DFT results

## Ca2Pd6As3 (space group P-62m, no. 189)
DFT-PBEsol results
B0: 112 GPa